First-principles data

* Sc₃B₅As₇P (Pm, No. 6): PET-OMat-S (machine-learned potential) bulk modulus 53 GPa
* GaAlGeO5 (Pc): MACE-MPA-0 (machine-learned potential) bulk modulus 116 GPa
* TiZrGeSi₃ (C2, No. 5): SevenNet-l3i5 (machine-learned potential) bulk modulus 113 GPa
* Hg2SSe (P3m1): DFT (PBEsol) bulk modulus 55 GPa
* Mg6Sb3As (R-3m): PET-OMat-S (machine-learned potential) bulk modulus 39 GPa
* BiSbSe₃ (R3m, No. 160): PBE+D3(BJ) bulk modulus 46 GPa
* Al₂In₂PSb₃ (Pmm2, No. 25): MACE-MPA-0 (machine-learned potential) bulk modulus 51 GPa
* ScZnAlO4 (R3m): rigid-ion Morse (force field) bulk modulus 201 GPa
* Na4BrCl3 (Pm-3m): DFT (PBE) bulk modulus 23 GPa
* Pt₂SSeTe₂ (P3m1, No. 156): PET-OMat-S (machine-learned potential) bulk modulus 49 GPa
* bct Si (I4/mmm, No. 139): r2SCAN+rVV10 bulk modulus 90 GPa; vs measured: Si (Fd-3m): bulk modulus = 98 GPa (isothermal)
* NbHfN₂ (P6̄m2, No. 187): DFT (PBE) bulk modulus 286 GPa
* HfZr3N4 (Pmmm): PET-OMat-S (machine-learned potential) bulk modulus 240 GPa
* CaY2Te3Se (Pm): DFT (PBEsol) bulk modulus 38 GPa
* TaAl12 (Im-3): PET-OMat-S (machine-learned potential) bulk modulus 83 GPa
* NaCl-type AlAs: PET-OMAD-S (machine-learned potential) bulk modulus 89 GPa; vs measured: AlAs (F-43m): bulk modulus = 78.1 GPa
* La2HfZrO7 (Imma): DFT (r2SCAN) bulk modulus 173 GPa
* 2H-Si₀.₅Ge₀.₅: DFT (r2SCAN) bulk modulus 84 GPa
* CuSnPF (P4/mmm, No. 123): AM05 bulk modulus 78 GPa
* Co2Ni3 (Immm): PET-OMat-S (machine-learned potential) bulk modulus 186 GPa
* BiYSSe₂ (R3m, No. 160): PET-OMat-S+D3(BJ) (machine-learned potential) bulk modulus 31 GPa
* Ag₃Ca₃AsP₂ (P6̄, No. 174): PET-MAD-S 1.6 (machine-learned potential) bulk modulus 67 GPa
* ordered In₀.₅Ga₀.₅S (R3m, No. 160): PBE+D3(BJ) bulk modulus 32 GPa
* In₂ScYN₄ (P2/m, No. 10): DFT-LDA bulk modulus 196 GPa